Simulation summary

Ta₂Pt₃S₂Se₈ (C2/m), 2D form, 1 monolayer by N12 -> work function φ 4.93 eV